Simulation summary

Cd4Hg4Se2TeS5 in Cm, No. 8 was studied in DFT (r2SCAN), where its energy of mixing from Cd2Hg2SeTe3 and Cd2Hg2SeS3 in the P3m1 structure equals 4.354 meV/atom.